Within LAK, LaCuSb2 [P4/nmm] (r2SCAN structure) (remark: without dispersion, so weakly bound layers or chains may lie too far apart) is found to have an average Fermi velocity of 9.88 ×10⁵ m/s. Within PBEsol on r2SCAN geometries, Si migration by the vacancy mechanism in Al3Sc [Pm-3m] (on Al's site, paired with a vacancy of Al, rich limits set by the pure elements or spontaneous vacancies, ignoring other compounds) (remark: the same calculation in r2SCAN missed its lab check; diffusion in real samples may be far faster) is found to have an Ea for diffusion, equilibrium cv, Al-rich of 2.47 eV and an Ea for diffusion, equilibrium cv, Sc-rich of 1.84 eV. A Zn atom (neighbours O at 1.95, 2.00, 2.02 and 2.12 Å; nearest metal Zn at 2.80 Å; 1.88 Å from the defect) at an O vacancy (charge +1; the missing O was bonded to 1 In, 1 Ga and 2 Zn; nearest metals Ga at 1.8 Å, Zn at 1.9 Å, In at 2.5 Å, Zn at 2.8 Å and Ga at 3.6 Å) in amorphous InGaZnO4 (cooled at 3 K/ps) was studied in HSE06 on r2SCAN geometries (remark: a learned potential made the glass; it may ionize in a larger cell; this form is never the stable one in HSE06), where its Ns↑ − Ns↓ in the atom's PAW sphere equals 0.011 electrons, its spin-up minus spin-down p occupancy of the atom's PAW sphere equals 0.009 electrons and its l = 2 spin population in the atom's PAW augmentation sphere equals 0.010 electrons. wurtzite ZnO alloyed with Li and B at 16.7% and 16.7% of the cation sites, respectively (stress-free, one quasi-random Zn32Li8B8O48 cell) was studied in PBEsol (remark: not checked against measurements), where its longitudinal acoustic velocity along c (open circuit) equals 5.80 km/s. Within ωB97M-V/SMD//B3LYP-D4, aqueous-phase scission of the silicon–nitrogen bond in Si(OH)3-NHCH3 (a molecular model for SiCN) by the F⁻ ion (3 further explicit waters, etchant at 1 mol/L, associative path) (remark: this method missed its lab check) is found to have a Gibbs free energy of association of the separated reactants into the reactant complex at 25 °C of 26.3 kJ/mol, a relative Gibbs energy of TS1 (Si-F formation, 25 °C, separated reactants taken as zero) of 39.8 kJ/mol, a G(first intermediate, adduct) − G(separated reactants) at 25 °C of 35.6 kJ/mol, a Gibbs free energy of the second transition state (H transfer) relative to the separated reactants at 25 °C of 41.2 kJ/mol, a ΔG(separated reactants → adduct Int2) at 25 °C of 19.8 kJ/mol and a free energy of the H-transfer transition state TS3 relative to the isolated reactants at 25 °C of 23.5 kJ/mol. the aqueous conversion of [In(C6H12NO4)(H2O)3]²⁺ (capped octahedral, singlet, ligand bound by 2 alcohol OH, 1 amine N and 1 carboxyl O, protonated at coordinated alcohol O ×2) to [In(C6H12NO4)(H2O)4]²⁺ (capped trigonal prismatic, singlet, ligand bound by 1 alcohol OH, 1 amine N and 1 carboxyl O, protonated at alcohol O and coordinated alcohol O) (balanced by liquid water; ligand, in any protonation state: bicinate) was studied in r2SCAN-D4/SMD//B3LYP-D4 with no outer waters (remark: not checked against measurements), where its Gibbs energy change under standard-state conditions at 25 °C equals 29.6 kJ/mol. Within r²SCAN, vacancy-assisted diffusion of substitutional N on O sites in monoclinic hafnium oxide (path: the lowest for long-range travel along one line, charge -1) (remark: a rival form or path lies close; not checked against measurements) is found to have an energy barrier to migration with the cell volume changed hydrostatically by -1.5% of 3.230 eV, an energy barrier to migration with the cell volume changed hydrostatically by +1.5% of 3.284 eV, a migration energy at -2% biaxial strain in the (001) plane of 3.233 eV, a migration energy at +2% biaxial strain in the (001) plane of 3.227 eV, a hopping barrier at ε = -1% under uniaxial stress σ ∥ [100] of 3.248 eV and a hopping barrier at ε = +1% under uniaxial stress σ ∥ [100] of 3.259 eV. Within r2SCAN+rVV10, an N atom (in a molecule with no bond to the surface; bonded to 2 C and Zr; one of 4 alike) of intact adsorbed Zr(NEtMe)4 on amorphous SiO2 surface with Si-CH3 species at an areal density of 4.1 nm⁻² (coverage 0.69 per nm²) (remark: one small patch, and a learned potential made the glass) is found to have a d(N–C) of 1.45 angstrom, a d(N–Zr) of 2.07 angstrom and a z coordinate relative to the highest non-hydrogen atom of the slab without adsorbate of 0.4 angstrom. Within r2SCAN+rVV10, the reaction [C6H5O]* + MoCl5 → Cl* + [C6H5O]MoCl4* at a full inhibitor layer of phenol (bound by phenol → C6H5O* + ½ H2; 2.6 per nm²) on bare Mo(110) surface (1.54 nm² cell) is found to have an atoms-in-molecules (AIM) charge of the reacting O atom at the transition state of -1.20 e and an atoms-in-molecules (AIM) charge of the reacting Cl atom at the transition state of -0.63 e. Within r2SCAN+rVV10, a freestanding (011)-oriented monoclinic ZrO2 (P21/c) thin film with a thickness of 8 cation layers (with 5 H2O taken up on each face per 38 Å² cell) (remark: not checked against measurements) is found to have an interlayer relaxation between cation layers 1 and 2 relative to the bulk (numbered from the surface, averaged over both faces) of 2.8 %, an interlayer relaxation between cation layers 2 and 3 relative to the bulk (numbered from the surface, averaged over both faces) of -1.1 %, an interlayer relaxation between cation layers 3 and 4 relative to the bulk (numbered from the surface, averaged over both faces) of 2.2 % and an interlayer relaxation between cation layers 4 and 5 relative to the bulk (numbered from the surface, averaged over both faces) of -0.7 %. Diffusion of interstitial Co in niobium nitride [P-6m2] was studied in r²SCAN, where its Bader charge on Co at the saddle point equals 0.00 e, its Co magnetic moment at the saddle point equals 0.48 μB, its transition-state relaxation volume equals 18.8 Å3, its d_min(Co-N) at the TS equals 1.73 angstrom and its d_min(Co-Nb) at the TS equals 2.00 angstrom. Within HSE06, As on N's site in BN [F-43m] is found to have a PL FWHM (300 K, electron capture, initial charge +1) of 0.76 eV. the gas-phase dissociative ionization e⁻ + Zn(iBu) → Zn + iBu⁺ (rearranged) + 2 e⁻ was studied in PBE0-D3(BJ)//ωB97X-D3(BJ) (remark: not checked against measurements), where its thermochemical threshold Eth(0 K) equals 7.00 eV. SiGe (F-43m) with C on 6.25% of the Ge sites (1.5×10²¹ cm⁻³) (ordered alloy, periodic array of neutral dopants, at the undoped r2SCAN lattice, no spin-orbit coupling) was studied in r²SCAN (remark: the same calculation in HSE06 missed its lab check; other states lie between the host-like edges), where its theoretical energy gap change due to doping, between the band edges of host character equals -0.011 eV. Within ωB97M-V//ωB97X-D3(BJ), gaseous MoMeCl3 (name: trichloro(methyl)molybdenum) (remark: not checked against measurements) is found to have a VIE of 8.73 eV, an ionization energy (adiabatic) of 8.54 eV, a vertical electron affinity EA_v of 1.64 eV, an AEA of 2.44 eV and a vertical detachment energy (VDE) of the anion of 3.12 eV. Within r2SCAN-D4//ωB97X-D3(BJ), the gas-phase DEA channel SiH2(OH) + e⁻ → SiH2 + OH⁻ (remark: not checked against measurements) is found to have a thermochemical threshold Eth(0 K) of 2.86 eV.